amorphous Si3N4 with 4.3 NH2 and 4.3 NH per nm², intact adsorbed Ti(NMe2)4, coverage 0.86 per nm² by r2SCAN on r2SCAN+rVV10 geometries (remark: one small patch, and a learned potential made the glass; the surface is metastable, as it has a lower form; partly dissociated, with a bond stretched by over 18%; a bond of the surface opens) → ΔE_vac relative to the adsorbate-free surface -0.17 eV